anhydrous carnotite (KO6UV) / DFT-r2SCAN / electron DOS effective mass 7.9 m₀ / NC (300 K) 5.5e+20 cm⁻³ / energy separation to the next conduction band 0.00 eV / mh* 5.4 m₀ / effective hole mass for density of states calculations 6.1 m₀ / effective valence band density of states (300 K) 3.8e+20 cm⁻³
monoclinic Ba2LaMoO6 (space group No. 14) / r²SCAN+U / electron DOS effective mass 0.86 m₀ / NC (300 K) 2e+19 cm⁻³ / spacing of the two lowest conduction bands in the spin channel of the CBM 0.00 eV / energy of the opposite-spin conduction band minimum above the CBM 0.48 eV / mh* 5.3 m₀ / effective hole mass for density of states calculations 8.0 m₀
triclinic C18H20MnN4O6S2 (space group No. 2) / r²SCAN+rVV10 / electron DOS effective mass 3.9 m₀ / NC (300 K) 1.9e+20 cm⁻³ / spacing of the two lowest conduction bands in the spin channel of the CBM 0.19 eV / energy of the opposite-spin conduction band minimum above the CBM 0.04 eV / mh* 14 m₀ / effective hole mass for density of states calculations 7.5 m₀
monoclinic F3V (space group No. 14) / r²SCAN+U / electron DOS effective mass 7.7 m₀ / NC (300 K) 5.4e+20 cm⁻³ / spacing of the two lowest conduction bands in the spin channel of the CBM 0.00 eV / energy of the opposite-spin conduction band minimum above the CBM 1.16 eV / mh* 7.2 m₀ / effective hole mass for density of states calculations 5.2 m₀
triclinic C13H13F3O2 (space group No. 2) / r²SCAN+rVV10 / electron DOS effective mass 16 m₀ / NC (300 K) 1.6e+21 cm⁻³ / energy separation to the next conduction band 0.00 eV / mh* 13 m₀ / effective hole mass for density of states calculations 9.6 m₀ / effective valence band density of states (300 K) 7.5e+20 cm⁻³
C3H10CdNO7P (space group Cc) / r²SCAN+rVV10 / electron DOS effective mass 1.5 m₀ / NC (300 K) 4.6e+19 cm⁻³ / energy separation to the next conduction band 0.00 eV / mh* 8.8 m₀ / effective hole mass for density of states calculations 12 m₀ / effective valence band density of states (300 K) 9.9e+20 cm⁻³
PrP5 (space group P21/m) / DFT-r2SCAN / electron DOS effective mass 0.58 m₀ / NC (300 K) 1.1e+19 cm⁻³ / energy separation to the next conduction band 0.71 eV / mh* 0.69 m₀ / effective hole mass for density of states calculations 0.81 m₀ / effective valence band density of states (300 K) 1.8e+19 cm⁻³
ScGaCr2O6 (space group R3) / r²SCAN+U / electron DOS effective mass 3.8 m₀ / NC (300 K) 1.9e+20 cm⁻³ / spacing of the two lowest conduction bands in the spin channel of the CBM 0.26 eV / energy of the opposite-spin conduction band minimum above the CBM 0.52 eV / mh* 4.5 m₀ / effective hole mass for density of states calculations 9.7 m₀